Calculated properties

| Formula | Symmetry | System | Method | Remark | Result |
|---|---|---|---|---|---|
| (101)-oriented alpha-cristobalite SiO$_2$ with a silanol number of 4.9 OH/nm2 (all single silanols) | - | reaction O-Si(NCO)3* + NH3 → O-Si(NCO)2(NH2)* + HNCO (co-reactant's ligand exchange; following O-H* + Si(NCO)4 → O-Si(NCO)3* + HNCO; the grafted Si is bonded to one O of the surface), 1.63 nm² cell | HSE06-D3(BJ)//r²SCAN+rVV10 | other bonds change too; the reference surface relaxed to a lower form | computed band gap of the thin slab after the reaction step (surface states included, any gas-phase product removed) 6.98 eV; E$_{HOMO}$ (slab, vs. vacuum, after reaction, any gas product removed) -8.05 eV; lowest unoccupied orbital energy of the slab on the vacuum scale after the step, once any gaseous product has left -1.07 eV |
| interstitial Co in amorphous GeS$_2$ | - | charge +2, Fermi level at mid-gap, mean over cells' lowest sites | DD-PBE0 on r²SCAN geometries | not checked against measurements; a learned potential made the glass; the guest binds to a flaw of the glass in some cells | solution energy with a gas-phase Co atom as reference -2.58 eV |
| (0001) surface of α-Al$_2$O$_3$, hydroxylated with 15.3 bridging OH per nm² | - | reaction O-H* + ZrI4 → O-ZrI3* + HI (first ligand exchange), 1.37 nm² cell | rev-vdW-DF2//r²SCAN+rVV10 | not checked against measurements | E$_{ads}$ before reaction (negative = bound) -2.65 eV; energy of the separated products relative to the separated reactants -1.26 eV; ΔE$_{rxn}$ (separated reactants → separated products, best site found) -1.87 eV; energy of the adsorbed products relative to the separated reactants, prior to desorption -1.73 eV; desorption energy E$_{des}$ of the gaseous product 0.47 eV |
| 2H-aluminium nitride | - | Ge dopant on an Al site neighboring a Mg dopant on an Al site (Ge$_{\mathrm{Al}}$–Mg$_{\mathrm{Al}}$), charge -1, spin 1/2, about C1 symmetry | PBEsol on HSE06 geometries | this charge is never the stable one | combined contribution of all aluminum atoms to the net spin magnetisation 0.22 electrons; combined contribution of all germanium atoms to the net spin magnetisation 0.24 electrons; combined contribution of all magnesium atoms to the net spin magnetisation 0.00 electrons; combined contribution of all nitrogen atoms to the net spin magnetisation 0.54 electrons |
| aqueous oxidation of the Si-Sb bond of Si(OH)3-SbH2 (a cluster model of antimony-doped silicon) by HO2⁻ | - | 3 further explicit waters, etchant at 1 mol/L, multistep oxidation | ωB97M-V/C-PCM//B3LYP-D4 | this method missed its lab check; the change with temperature is unreliable | log10(k$_{Eyring}$/s⁻¹) per bond at 80 °C with 1 mol/L etchant 7.5 |
| tetragonal P42/nmc Hf$_{0.5}$Zr$_{0.5}$O$_2$ with Cr substituting 12.5% of the cation sites and charge-compensating vacancies on 3.12% of the O sites | - | stress-free, one quasi-random Hf14Zr14Cr4O62 cell | HSE06 on r²SCAN+rVV10 geometries | not checked against measurements; the tetragonal cell is distorted, and is tetragonal only on average | computed energy gap (counting any defect levels) 4.02 eV |
| Mg/Nb co-substituted Pca2₁ HfO$_2$ (Mg on 6.25% of cation sites, Nb on 12.5% of cation sites) | - | stress-free, one quasi-random Hf26Nb4Mg2O64 cell, uniform polarization reversal through the tetragonal structure | DFT (LDA) | the same calculation in r2SCAN+rVV10 missed its lab check; the tetragonal structure is distorted; real films switch at far lower fields | intrinsic coercive field for forward switching, from the steepest slope of the energy path 14.0 MV/cm; intrinsic E$_c$ from the steepest slope of the path (backward) 15.4 MV/cm |
| In-Zn-O in the amorphous phase (In:Zn at. ratio 2:1) | - | In atom (bonded to 6 O; 3.34 Å from the defect) at interstitial H (charge -1; as a hydroxyl; nearest metals In at 2.4 Å, In at 2.7 Å, In at 2.7 Å, In at 3.3 Å and In at 3.4 Å) | DFT (r2SCAN) | not checked against measurements; a learned potential made the glass; it may ionize in a larger cell; metals trap two of the electrons, and in HSE06 such forms are almost never as stable as charge +1; without the cell's charged background, about 0.2 eV higher per unit of positive charge; with the core hole its sign may differ | initial-state In 1s core-level binding energy shift relative to the In average in the defect-free film 0.11 eV; initial-state ΔBE(In 1s) vs. the same atom without the defect 0.12 eV |
| a-HfO$_2$ (6.7 OH/nm²) | - | surface O atom (bonded to Hf, and to Ti of the adsorbate; 0.1 Å below the adsorbate-free surface's top heavy atom) beside the adsorbed product of the step O-H* + Ti(OiPr)4 → O-Ti(OiPr)3* + iPrOH, coverage 0.84 per nm² | r²SCAN+rVV10 | one small patch, and a learned potential made the glass; the product may have lower forms | internuclear distance of the oxygen-hafnium bond 2.04 Å; O–Ti bond length to the adsorbate 1.75 Å |
| (V_N + H) near the interface of GaN(1-100) with overlying SiO$_2$ | - | 0.5 Å into the GaN from interface 1 | hybrid DFT (HSE06) | one site in one model; the passivant doesn't stay bonded at the defect; includes a wider rearrangement of the stack; its depth differs with its charge; this method missed its lab check | +4/+2 CTL relative to the GaN VBM 0.95 eV |
| MeSH adsorbed on Si(111), with one H on each top Si atom | - | coverage 0.87 per nm², intact | rev-vdW-DF2//r²SCAN+rVV10 | not checked against measurements | adsorption energy, negative when adsorption is favourable -0.21 eV |
| ScAl | #221 | Fe diffusing by the vacancy mechanism, on Al's site, paired with a vacancy of Al | DFT (r2SCAN) | not checked against measurements; the whole cell distorts, so it may depend on the cell's size; an upper bound; activation energies built on it missed their lab check | barrier to long-range 3D migration 2.80 eV; E$_{saddle}$,max (solute hops) − E$_{min}$ (solute–vacancy pair) 2.08 eV |
| amorphous InGaZnO$_4$ with a surface OH density of 6.9 nm⁻² | - | band of the wag of CH2 bonded to C and N (mixed with the umbrella of CH3 bonded to C; 2 modes per cell) at the reacting site before the step O-H* + O-SiH2(NEt2)* → (O)2SiH2* + HNEt2 (earlier: SiH2(NEt2)2 binds at O-H and loses NEt2 as HNEt2), 1.2 nm² cell | DFT-PBEsol | not checked against measurements; one small patch, and a learned potential made the glass; rough, from few k-points | in-plane IR intensity per cell (x + y) 30 km/mol |
| unsupported (100) nanosheet comprising 8 cationic layers of t-Hf$_{0.5}$Zr$_{0.5}$O$_2$ (P42/nmc) | - | indexed on a 3.6 × 3.6 × 5.2 Å cell, Hf and Zr in alternate planes, with 1 NH3 taken up on each face per 37 Å² cell | r²SCAN+rVV10 | not checked against measurements; the bare film is only metastable; it may have no barrier to the lower form; only metastable | adsorption energy per NH$_3$ relative to the bare film (negative if favorable) -1.683 eV |
| acid–base equilibrium [Pd(C$_2$H$_7$NO)(H$_2$O)$_2$]²⁺ ⇌ H⁺ + [Pd(C$_2$H$_6$NO)(H$_2$O)$_2$]⁺ in aqueous medium | - | ligand, in any protonation state: ethanolamine | LC-ωPBE-D3(BJ)/SMD//B3LYP-D4 with no outer waters and a literature proton hydration energy | the same calculation in ωB97M-V/SMD missed its lab check; the method's mean absolute error on like measurements is 4.1 log units | ionisation constant pKa at 25 °C 2.2 |
| wurtzite beryllium monoxide | #186 | B dopant on a Be site neighboring a H interstitial (B$_{\mathrm{Be}}$–H$_{\mathrm{i}}$), in its lowest form at each charge | hybrid DFT (HSE06) | the pair may not be bound; not checked against measurements | relaxation volume of the defect with charge +2, electron chemical potential at the VBM 3.4 Å3; relaxation volume in charge state +2 with the Fermi level at the conduction band minimum 19.4 Å3; sensitivity of the defect formation energy to biaxial tensile strain in the (001) plane, charge state +2, electron chemical potential at the VBM 54 meV/%; strain sensitivity of the defect formation energy under [100] uniaxial tensile stress, signed minimum over orientations (q = +2, Fermi level at VBM) 18 meV/%; max ∂E$_{form}$/∂ε for [100] uniaxial stress, tension positive, maximum taken over orientations, charge state q = +2, ε$_F$ = VBM 25 meV/% |
| clean TiN(100) surface after addition of 11.2 O/nm² | - | recoil ejection of Ti from the surface, kick along the outward normal to the Ti atom, which has 1 Ti-N and 4 Ti-O bonds to the surface and lies 0.42 Å below the highest atom, 0.71 nm² cell at 0 K, one trajectory after a recoil of 23.52 eV | r²SCAN molecular dynamics | - | height of the Ti atom above its initial position at 53.42 fs 3.55 Å; height of the Ti atom above its initial position at 66.7 fs 4.07 Å; height of the Ti atom above its initial position at 81.44 fs 4.58 Å; height of the Ti atom above its initial position at 94.71 fs 5.01 Å; height of the Ti atom above its initial position at 111.42 fs 5.52 Å |
| orthorhombic Hf$_{0.5}$Zr$_{0.5}$O$_2$ capacitor with TiN(111) electrodes and an excess of 5.6 oxygen atoms per nm² | - | added N atom (bonded to 3 Ti at 2.07 to 2.26 Å and 2 Hf at 2.09 to 2.26 Å; 1.5 Å outside the electrode's outer plane that the polarization points towards) at interstitial N (1.5 Å outside the electrode's outer plane that the polarization points towards) in a stack | PBEsol ΔSCF on r²SCAN geometries | atoms' shifts narrowly missed their lab check; one small model of the interface; the oxide has a head-to-head domain wall; includes a wider rearrangement of the stack | N 1s BE (vs. E$_F$, calibrated to one measured line) 397.42 eV; N 1s binding energy shift with respect to the average peak position within the electrode without the defect 0.18 eV; initial-state N 1s CLS vs. the mean electrode-interior line without the defect -0.05 eV; N 1s CLS, final-state part (ref. electrode interior mean, no defect) 0.23 eV |
| zirconium disilicide | #63 | O interstitial neighboring a Zr vacancy (O$_{\mathrm{i}}$–V$_{\mathrm{Zr}}$) | DFT (r2SCAN) | not checked against measurements | E$_f$ − E$_f$,min for O sites, Zr-rich limit bounded by zero native defect formation energy 3.50 eV; E$_f$ − E$_f$,min for O sites, Si-rich limit bounded by zero native defect formation energy 0.00 eV; relative formation energy of O (most stable site = 0) at chemical potentials midway between the two limits 1.15 eV |
| wurtzite gallium mononitride | #186 | Fe dopant on a Ga site neighboring a Li dopant on a Ga site (Fe$_{\mathrm{Ga}}$–Li$_{\mathrm{Ga}}$), charge -1, spin 3, about Cs symmetry, nucleus: Ga with 4 N at 1.92 to 1.95 Å, 5.23 Å from the atom with the most spin | hybrid DFT (HSE06) | a state with opposed spins is lower; not HSE06's ground state; the isotropic part lacks core polarization | Fermi contact term for ⁶⁹Ga -16.1 MHz; axial hyperfine coupling constant b of ⁶⁹Ga (with A∥ = a + 2b) 0.48 MHz |
| stibnite Sb2S3 | Pnma | Ga on Sb's site, on the 4c site with 5 S neighbours at a mean 2.70 Å | r²SCAN+rVV10 with HSE06 band edges | a further charge may be stable; a charge may not be stable | upper limit of the stable charge-state range 0.00 e |
| α-PbO2-type TiO2 with 2 Y for Ti and 1 Mo for Ti in 16 formula units | - | lowest arrangement found, stress-free | r²SCAN+rVV10 | this method missed its lab check; the rutile cell is partly reconstructed; the rutile cell can't hold a distortion that may lower it; the α-PbO2-type cell is partly reconstructed; these methods wrongly put other TiO2 phases below rutile; the α-PbO2-type cell's phonons weren't tested | E − E$_{rutile}$ -89.5 meV per formula unit |
| Ga-Zn-O in the amorphous phase (Ga:Zn at. ratio 2:1) | - | O atom (bonded to 2 Ga and 1 Zn; 2.66 Å from the defect) at an O vacancy (charge 0; the missing O was bonded to 2 Ga and 1 Zn; nearest metals Ga at 1.4 Å, Ga at 1.7 Å, Zn at 2.1 Å, Ga at 3.5 Å and Ga at 3.8 Å) | HSE06 on r²SCAN geometries | such values missed their lab check; a learned potential made the glass | ¹⁷O NMR quadrupolar coupling parameter C_Q 6.10 MHz |
| amorphous In-Ga-Zn oxide (In:Ga:Zn = 1:3:6) | - | O atom (bonded to 1 Ga and 3 Zn; 3.45 Å from the defect) at interstitial H (charge -1; as H on metal; nearest metals Zn at 1.7 Å, Ga at 1.7 Å, Zn at 2.5 Å, Zn at 2.9 Å and Zn at 3.1 Å) | LAK on r²SCAN geometries | such values missed their lab check; a learned potential made the glass; usually not the lowest form at this charge | ¹⁷O NMR quadrupolar coupling parameter C_Q 2.52 MHz |